the reaction 1/2 [RhCl(PF3)2]2(g) + SiHCl3(g) + 3/2 H2(g) → RhSi(s) + 2 PF3(g) + 4 HCl(g) was studied in ωB97M(2) with measured sublimation enthalpies and rev-vdW-DF2's formation energy of the solid (remark: the same calculation in ωB97M-V missed its lab check), where its enthalpy change of the reaction at 298 K equals 1.68 eV.
the reaction Mo(C6H6)2(g) + Si2Cl6(g) + 3 H2(g) → MoSi2(s) + 2 C6H6(g) + 6 HCl(g) was studied in ωB97M-V with measured sublimation enthalpies and rev-vdW-DF2's formation energy of the solid (remark: this method missed its lab check), where its enthalpy change of the reaction at 298 K equals 0.80 eV.
the reaction Mo(PF3)6(g) + 9 H2(g) + 6 NH3(g) → Mo(s) + 3 N2(g) + 6 PH3(g) + 18 HF(g) was studied in ωB97M(2) with measured sublimation enthalpies (remark: the same calculation in ωB97M-V missed its lab check), where its enthalpy change of the reaction at 298 K equals 14.55 eV.
the reaction Rh(EtCp)(cod)(g) + 81/4 O2(g) → Rh(s) + 15 CO2(g) + 21/2 H2O(g) (cod: 1,5-cyclooctadiene) was studied in CCSD(T) with measured sublimation enthalpies, where its enthalpy change of the reaction at 298 K equals -89.61 eV.
the reaction Ru(tmm)(CO)3(g) + 3 O2(g) → Ru(s) + 2 CO2(g) + 5 CO(g) + 3 H2(g) (tmm: trimethylenemethane) was studied in CCSD(T) with measured sublimation enthalpies, where its enthalpy change of the reaction at 298 K equals -9.95 eV.
the reaction IrH(PF3)4(g) + 1/2 N2H4(g) → Ir(s) + 4 PF3(g) + NH3(g) was studied in ωB97M-V with measured sublimation enthalpies (remark: this method missed its lab check), where its enthalpy change of the reaction at 298 K equals 1.40 eV.
the reaction 3 IrH(PF3)4(g) + 5 SiH4(g) → Ir3Si5(s) + 12 PF3(g) + 23/2 H2(g) was studied in CCSD(T) with measured sublimation enthalpies and rev-vdW-DF2's formation energy of the solid, where its enthalpy change of the reaction at 298 K equals 1.47 eV.
the reaction TiBr4(g) + 2 SiH4(g) → TiSi2(s) + 2 H2(g) + 4 HBr(g), per TiBr4 consumed was studied in ωB97M(2) with measured sublimation enthalpies and rev-vdW-DF2's formation energy of the solid (remark: the same calculation in ωB97M-V missed its lab check), where its enthalpy change of the reaction at 298 K equals 2.33 eV.
the reaction Ni(dmap)2(g) + SiH3N(CH3)2(g) → NiSi(s) + 2 CH3N(CH3)CH2C(CH3)O(g) + CH3NCH2(g) + 3 H2(g) (dmap: 1-dimethylamino-2-propoxide) was studied in CCSD(T) with measured sublimation enthalpies and rev-vdW-DF2's formation energy of the solid, where its enthalpy change of the reaction at 298 K equals 1.52 eV.
the deposition of NbSi2(s) from NbI5(g) and 13/4 Si3H8(g), releasing 5/2 SiH2I2(g) and 21/4 SiH4(g) was studied in ωB97M-V with measured sublimation enthalpies and rev-vdW-DF2's formation energy of the solid (remark: this method missed its lab check), where its enthalpy change of the reaction at 298 K equals -4.58 eV.
TaF5 (g) + 5 Al(CH3)3 (g) = Ta (s) + 5 Al(CH3)2F (g) + 5 CH3 (g) was studied in CCSD(T) with measured sublimation enthalpies, where its enthalpy change of the reaction at 298 K equals 6.25 eV.
the reaction Co(acac)3(g) + Al(CH3)3(g) → CoAl(s) + 4 CH3CCH(g) + 6 CO(g) + 7 H2(g) (acac: acetylacetonate) was studied in ωB97M-V with measured sublimation enthalpies and rev-vdW-DF2's formation energy of the solid (remark: this method missed its lab check), where its enthalpy change of the reaction at 298 K equals 12.71 eV.
the reaction Ti(N(CH3)2)3Cp(g) + 2 [Al(N(CH3)2)3]2(g) → Al3Ti(s) + AlCp(g) + 15 CH3NCH2(g) + 15/2 H2(g) was studied in ωB97M-V with measured sublimation enthalpies and rev-vdW-DF2's formation energy of the solid (remark: this method missed its lab check), where its enthalpy change of the reaction at 298 K equals 25.05 eV.
the reaction 1/2 [IrCl3]2(g) + 1/2 Si2H6(g) → IrSi(s) + 3 HCl(g) was studied in ωB97M(2) with measured sublimation enthalpies and rev-vdW-DF2's formation energy of the solid (remark: the same calculation in ωB97M-V missed its lab check), where its enthalpy change of the reaction at 298 K equals -3.54 eV.
the reaction 1/2 [RhCl(PF3)2]2(g) + 3/2 Al(C2H5)3(g) → RhAl(s) + 1/2 Al(C2H5)Cl2(g) + 2 PF3(g) + 2 C2H4(g) + 2 C2H6(g) was studied in ωB97M(2) with measured sublimation enthalpies and rev-vdW-DF2's formation energy of the solid (remark: the same calculation in ωB97M-V missed its lab check), where its enthalpy change of the reaction at 298 K equals -1.86 eV.
Within ωB97M(2) with measured sublimation enthalpies and rev-vdW-DF2's formation energy of the solid, the reaction 2 Co(acac)2(g) + 9 Al(CH3)3(g) → Co2Al9(s) + 5/6 CH3CHCH2(g) + 21/2 C2H4(g) + 8 CO(g) + 31/2 CH4(g) (acac: acetylacetonate) (remark: the same calculation in ωB97M-V missed its lab check) is found to have an enthalpy change of the reaction at 298 K of 3.07 eV.
Within CCSD(T) with measured sublimation enthalpies and rev-vdW-DF2's formation energy of the solid, the reaction Ni(acac)2(g) + 2 SiH3CH3(g) → NiSi2(s) + 2 CH3C(O)CHCCH2(g) + 2 HCHO(g) + 5 H2(g) (acac: acetylacetonate) is found to have an enthalpy change of the reaction at 298 K of 5.55 eV.
Within ωB97M-V with measured sublimation enthalpies and rev-vdW-DF2's formation energy of the solid, the reaction Ru(EtCp)2(g) + 1/2 Si2H6(g) → RuSi(s) + 2 cyclo[C(CHCH3)CHCHCHCH](g) + 5/2 H2(g) (remark: this method missed its lab check) is found to have an enthalpy change of the reaction at 298 K of 1.09 eV.
Within ωB97M-V with measured sublimation enthalpies and rev-vdW-DF2's formation energy of the solid, the reaction Ni(CH2CHCH2)Cp(g) + 23 Al(CH3)2Cl(g) → NiAl3(s) + 17/2 AlCp(g) + 23/2 Al(CH3)Cl2(g) + 71/2 H2(g) (remark: this method missed its lab check) is found to have an enthalpy change of the reaction at 298 K of 23.23 eV.
the reaction Ru(acac)2(CO)2(g) + 3/2 [Al(N(CH3)2)3]2(g) → RuAl(s) + 2 Al(N(CH3)2)2(acac)(g) + 5 CH3NCH2(g) + 2 CO(g) + 5/2 H2(g) (acac: acetylacetonate) was studied in ωB97M-V with measured sublimation enthalpies and rev-vdW-DF2's formation energy of the solid (remark: this method missed its lab check), where its enthalpy change of the reaction at 298 K equals 5.64 eV.
Within ωB97M(2) with measured sublimation enthalpies, the reaction 1/2 [NiCl2]2(g) + 1/2 SiH2Cl2(g) → Ni(s) + 1/2 SiCl4(g) + HCl(g) (remark: the same calculation in ωB97M-V missed its lab check) is found to have an enthalpy change of the reaction at 298 K of -1.15 eV.
Within ωB97M(2) with measured sublimation enthalpies and rev-vdW-DF2's formation energy of the solid, the reaction Cu(hfac)2(g) + 2 Al(CH3CH(CH2)CH3)3(g) → CuAl2(s) + 3/2 CF3CHCHC(CF3)O(g) + 6 CH3C(CH2)CH3(g) + HCHO(g) + 3/2 CO(g) + 3 HF(g) (hfac: hexafluoroacetylacetonate) (remark: the same calculation in ωB97M-V missed its lab check) is found to have an enthalpy change of the reaction at 298 K of 3.15 eV.
Within ωB97M(2) with measured sublimation enthalpies and rev-vdW-DF2's formation energy of the solid, the reaction 3 Rh(CH2CHCH2)(CO)2(g) + 8 SiH3Cl(g) → Rh3Si4(s) + 3 CH3CHCH2(g) + 4 SiCl2(g) + 6 CO(g) + 21/2 H2(g) (remark: the same calculation in ωB97M-V missed its lab check) is found to have an enthalpy change of the reaction at 298 K of 0.73 eV.
the reaction 3 Pt(CH2CHCH2)2(g) + SiH2Cl2(g) → Pt3Si(s) + 3 CH3CHCH2(g) + 3/2 C2H4(g) + 3 C2H2(g) + 2 HCl(g) was studied in ωB97M(2) with measured sublimation enthalpies and rev-vdW-DF2's formation energy of the solid (remark: the same calculation in ωB97M-V missed its lab check), where its enthalpy change of the reaction at 298 K equals 1.46 eV.